Calculated properties

Crystal & Symmetry & Theory & Mixing energy relative to HgTe and CdTe in the P63mc structure [meV per atom] \\
\hline
CdHg$_{5}$Te$_{6}$ & No. 157 & r²SCAN & 2.563 \\